Computed values

Formula, Space group, Case, Theory, Result
Ca3(BO3)2 (tricalcium diborate), "R-3c, No. 167", -, r2SCAN meta-GGA, r²SCAN coefficient of thermal expansion along the direction of lowest expansion at room temperature 6.6 ×10⁻⁶ K⁻¹; highest linear thermal expansivity over all directions at room temperature from r2SCAN 34.5 ×10⁻⁶ K⁻¹
Bi2AsS2, "C2/m, No. 12", -, r2SCAN+rVV10, bulk elastic modulus 38 GPa
zirconium cadmium oxide (Zr3CdO), "Cmcm, No. 63", (130) slab, r2SCAN meta-GGA, surface formation energy 1.57 J/m²
intermetallic Li3Al, "Pm-3m, No. 221", (210) slab, r2SCAN meta-GGA, surface formation energy 0.51 J/m²